First-principles data

crystal & symmetry & case & theory & remark & result \\
\hline
Y-doped m-ZrO$_{2}$ (P21/c), 12.5 cat% Y, with 3.12% compensating O vacancies & - & clamped to the polar phase's (111) plane at +2% biaxial strain, in its own lowest orientation, one quasi-random Zr28Y4O62 cell & HSE06 on r2SCAN+rVV10 geometries & not checked against measurements; the polar phase is strongly distorted; a more distorted form of the stress-free polar phase is lower & energy difference from the polar Pca2_1 film, E − E$_{film}$(Pca2_1) -12.2 meV per formula unit \\
polar orthorhombic (Pca21) HfO2 with Gd on 12.5% of the cation sites and compensating vacancies on 3.12% of the O sites & - & clamped to the polar phase's (111) plane at -2% biaxial strain, in its own lowest orientation, one quasi-random Hf28Gd4O62 cell & DFT (r2SCAN) & not checked against measurements & energy difference from the polar Pca2_1 film, E − E$_{film}$(Pca2_1) -0.1 meV per formula unit \\
aqueous oxidation of the Si-Si bond of SiH2-SiH2 in the ring SiH2(SiH2)4 (a cluster model of amorphous silicon) by peracetic acid & - & 3 further explicit waters, etchant at 1 mol/L, multistep oxidation & r2SCAN-D4/SMD//B3LYP-D4 & this method missed its lab check; the change with temperature is unreliable & log10(k$_{Eyring}$/s⁻¹) per bond at 80 °C with 1 mol/L etchant -0.7 \\
amorphous InGaZnO$_{4}$ & - & O atom (bonded to 2 In, 1 Ga and 1 Zn; 3.88 Å from the defect) at an O vacancy with one H 2.2 Å away (charge -1; as H on metal; the missing O was bonded to 1 In, 1 Ga and 1 Zn; the metals nearest to the vacant site are In at 1.6 Å, Ga at 1.7 Å, Zn at 2.5 Å, Zn at 2.7 Å and Ga at 3.7 Å) & LAK on r2SCAN geometries & such values missed their lab check; a learned potential made the glass; metals trap two of the electrons, and in HSE06 such forms are almost never as stable as charge +1 & oxygen-17 quadrupolar coupling C_Q -3.22 MHz \\
a-In–Ga–Zn–O with cation ratio In:Ga:Zn = 2:1:2 & - & O atom (bonded to 1 In, 1 Ga and 1 Zn; 3.89 Å from the defect) at an O vacancy (charge 0; the missing O was bonded to 2 In and 2 Ga; nearest metals In at 1.9 Å, Ga at 2.1 Å, Ga at 2.2 Å, In at 2.4 Å and Zn at 2.9 Å) & DFT (r2SCAN) & such values missed their lab check; a learned potential made the glass; it may ionize in a larger cell & oxygen-17 quadrupolar coupling C_Q 5.74 MHz; electric-field-gradient (EFG) asymmetry η 0.41 \\
amorphous In-Ga-Zn oxide (In:Ga:Zn = 3:2:1) & - & O atom (bonded to 2 In, 1 Ga and 1 Zn; 3.39 Å from the defect) at interstitial H (charge +1; as a hydroxyl; nearest metals Ga at 2.4 Å, In at 2.6 Å, Ga at 2.7 Å, Ga at 3.1 Å and Ga at 3.2 Å) & DFT (r2SCAN) & such values missed their lab check; a learned potential made the glass; includes a lasting rearrangement of the glass; the sign means little, as η is near 1 & oxygen-17 quadrupolar coupling C_Q -4.11 MHz; electric-field-gradient (EFG) asymmetry η 0.93 \\
an O vacancy with added N near the interface of amorphous Al2O3 on amorphous InGa3Zn2O8 & - & 1.1 Å into the amorphous InGa3Zn2O8 from interface 1 & HISS & one site in one model; shallow levels aren't counted; the passivant doesn't stay bonded at the defect; includes a wider rearrangement of the stack; a more oxidized form may be more stable; its depth differs with its charge & stable charge state at the VBM of amorphous InGa$_{3}$Zn$_{2}$O$_{8}$ 5 e \\
AlH(CH$_{3}$)$_{2}$ on Al/Cu-terminated η2-CuAl(001) (axis setting b < c < a) & - & - & rev-vdW-DF2 & - & shortest Al-Cu distance (adsorbate Al, surface Cu) 2.65 Å; nearest-neighbour distance from adsorbate Al to surface Al 2.65 Å; shortest C-Al distance (adsorbate C, surface Al) 2.21 Å; shortest H-Al distance (adsorbate H, surface Al) 1.72 Å; d$_{max}$(Al-C) within the adsorbate 2.15 Å; intramolecular Al–H bond length of the adsorbed species 1.74 Å \\
fourth transition state in the aqueous cleavage of the Si-O bond of Si(OH)3-OSi(CH3)3 (a cluster model of a silylated oxide or low-k film) by HF with H3O⁺ & - & 3 further explicit waters, etchant at 1 mol/L, its parts already together, associative path; at this point: Si-O breaks & ωB97M-V/SMD//B3LYP-D4 & - & Si-O Wiberg bond order (bond to the leaving group) 0.13; intrinsic atomic orbital (IAO) charge on the Si center 1.99 e; leaving O atom charge (IAO) -0.87 e \\
Co diffusion in bulk hcp Ru & - & - & RPBE & the same calculation in r2SCAN missed its lab check & overall diffusion activation energy (migration plus any defect formation) 4.58 eV \\
hexagonal Ti & P6$_{3}$/mmc & freestanding 0.79-nm-diameter nanowire oriented along the [0001] direction, 13 atoms per repeat & RPBE on rescaled r2SCAN geometries & partly reconstructed from the ideal cut; a lower magnetic state may have been missed & maximum atomic magnetic moment 1.23 Bohr magnetons; minimum atomic magnetic moment m$_{min}$ (negative when opposite to the largest moment) -0.85 Bohr magnetons; net total of the atom-resolved magnetic moments (13-atom cell) 0.97 Bohr magnetons \\
initially bare MgO(100) after substitution of 5.7 O/nm² by S & - & 1.41 nm² cell & r2SCAN+rVV10 & a rebuilt layer, which a real surface needn't reach & valence-band maximum (VBM) of the upper half-slab on the absolute vacuum scale -6.31 eV; lowest unoccupied eigenvalue of the upper half of the slab, aligned to the vacuum level -2.31 eV \\
non-polar orthorhombic (Pbcn) HfO2 with Cr on 12.5% of the cation sites and compensating vacancies on 3.12% of the O sites & - & stress-free, one quasi-random Hf28Cr4O62 cell & r2SCAN+rVV10 & not checked against measurements & total energy difference with respect to the polar Pca2_1 polymorph 40.7 meV per formula unit \\
N on Si's site with added H near the interface of Si3N4 on Si(001) & - & 2.1 Å into the Si from interface 1 & hybrid DFT (HSE06) & one site in one model & total spin magnetic moment (q = -2) 0.00 Bohr magnetons \\
m-HfO$_{2}$ & - & complex formed by a Sr dopant on a Hf site and a W dopant on a Hf site (Sr$_{\mathrm{Hf}}$–W$_{\mathrm{Hf}}$), charge 0, atom: O with 1 W at 1.83 Å, 1 Hf at 2.21 Å and 1 Sr at 2.49 Å, 1.8 Å from the defect & DFT (r2SCAN) & - & ground-state Bader charge of O -1.11 e; shift in the QTAIM atomic charge of O from its value in the defect-free crystal 0.18 e \\
V_Si near the SiO$_{2}$/4H-SiC(1$\bar{1}$00) interface & - & 2.8 Å into the 4H-SiC from interface 1, at a site bonded to 4 C & hybrid DFT (HSE06) & one site in one model; this method missed its lab check & C$\bar{1}$3 A$_{iso}$ for the atom with the most unpaired spin in the -3 charge state 123.6 MHz \\
beryllium and zirconium co-doped GaN, rocksalt phase, at 8.33% and 8.33% of the cation sites, respectively & - & stress-free, one quasi-random Ga40Be4Zr4N48 cell & r2SCAN+rVV10 & - & average Bader charge of Ga 1.74 e; average Bader charge of Zr 2.40 e; average Bader charge of Be 1.73 e; average Bader charge of N -1.79 e \\
a-Y$_{2}$Si$_{2}$O$_{7}$ & - & one N2 molecule, at one cell's lowest site, centred 2.39 Å from the nearest atom of the undisturbed glass, closest contact N to O 2.54 Å & r2SCAN+rVV10 & not checked against measurements; a learned potential made the glass & dissolution energy (referenced to the free gas, negative if favorable) 0.49 eV; zero-point energy (ZPE) contribution to the energy of solution 0.07 eV \\
free-standing rutile (P42/mnm) TiO$_{2}$(110) slab with 6 cation layers & - & 2×1 cell, bare, doped with 1 La for Ti and 1 F for O per 38 Å² cell, dopants in the outermost cation layer & one-shot HSE06 on r2SCAN+rVV10 orbitals and geometries & not checked against measurements; the k-mesh can miss a band edge & ionisation potential of the dopant-side surface 5.71 eV; VBM depth below the far-side vacuum level 8.34 eV \\
SnS-type monolayer of SnSiSe$_{2}$ (Si and Se above, Sn and Se below) & - & relaxed from a polar start & r2SCAN+rVV10 & not checked against measurements; another form is lower than the polar one & minimum bond length d(Sn–Se) for Sn in 5-fold coordination 2.72 Å; longest Sn–Se bond length (5-fold coordinated Sn) 3.49 Å; minimum bond length d(Si–Se) for Si in 3-fold coordination 2.44 Å; longest Si–Se bond length (3-fold coordinated Si) 2.51 Å \\
bare Au(111) substrate & - & ordered monolayer of the phosphonic acid C11H25O3P (R-PO(OH)2 → RPO3H* + ½ H2, R = undecyl) & r2SCAN+rVV10 on rev-vdW-DF2 geometries & this kind of calculation missed its lab check; without the herringbone reconstruction & packing density with the lowest energy per molecule among 3.43, 3.92 and 4.58 4.58 molecules/nm² \\
H$_{3}$O⁺-assisted cleavage of the In–N bond by HF in water for the In(OH)F(H$_{2}$O)-NHIn(OH)$_{2}$(H$_{2}$O) cluster model of InN & - & 3 further explicit waters, etchant at 1 mol/L, its parts already together, a path on which the metal first binds the new group & PBE0-D3(BJ)/SMD//B3LYP-D4 & this method missed its lab check; the metal has fewer neighbors than in many solids, so may react far more easily than its film; the metal may hold too few waters; ωB97M-V's barriers on metals are below measured ones; forms with a further bridge, which can be much lower, were left out & ΔG‡ at 25 °C (maximum rise in G from the reactants or any prior minimum) 87.8 kJ mol⁻¹; base-10 logarithm of the per-bond Eyring rate in s⁻¹ at 25 °C and a pre-associated etchant concentration of 1 mol L⁻¹ -2.6 \\
Ca-doped GaAs (F-43m, 6.9×10²⁰ cm⁻³, 3.12% of Ga sites substituted) & - & periodic array of neutral dopants, at the undoped r2SCAN lattice, no spin-orbit coupling & TASK on r2SCAN geometries & not checked against measurements & free holes per dopant 1 \\
β-Si$_{3}$N$_{4}$ & P6$_{3}$/m & Rh dopant on a Si site (Rh$_{\mathrm{Si}}$), charge -1, spin 1, about C1 symmetry, nucleus: Si with 4 N at 1.68 to 1.77 Å, 2.85 Å from the atom with the most spin & hybrid DFT (HSE06) & - & spin density integrated over the atom's Voronoi cell 0.005 electrons; l = 0 projected spin population in the atom's PAW sphere -0.001 electrons; d-projected spin magnetization within the atom's PAW sphere 0.003 electrons \\